1. Si, iron-gallium pair (Fe_i–Ga_Si), charge 0, spin 3/2, about C3v symmetry, nucleus: Si with 1 Ga at 2.33 Å and 3 Si at 2.34 Å, 4.82 Å from the atom with the most spin: HSE06 hybrid DFT net spin on the atom (in its Voronoi cell) 0.005 electrons, net s spin on the atom (in its PAW sphere) 0.001 electrons, net p spin on the atom (in its PAW sphere) 0.002 electrons